Computed values

According to DFT-PBEsol, LaGaSi2 (P-3m1) has a DOS near EF (about ±0.2 eV) of 0.423 states/eV per atom.
According to r²SCAN+SOC, Bi2Mg6N (Fm-3m) has a DOS near EF (about ±0.2 eV) of 0.347 states/eV per atom.
At the DFT-PBEsol level, Nb5Al (Cmmm) shows a DOS near EF (about ±0.2 eV) of 0.882 states/eV per atom, a G_Hill of 52.50 GPa, a VRH-averaged elastic modulus E of 142.9 GPa, a Hill-averaged Poisson ratio of 0.361, a vL (polycrystal) of 5.530 km s⁻¹ and a transverse acoustic velocity vT in polycrystalline form of 2.577 km s⁻¹.
According to PBEsol+SOC, Sr2Cu3Ge (R-3m) has a DOS near EF (about ±0.2 eV) of 0.462 states/eV per atom.